Task: estimate the MACE-MPA-0 (machine-learned potential) result for a neutral zirconium vacancy defect (VZr) in ordered Hf0.75Zr0.25O2 (Pm, No. 6) (vs. pure elements, 48 atoms/cell).
Answer: E_form 14.51 eV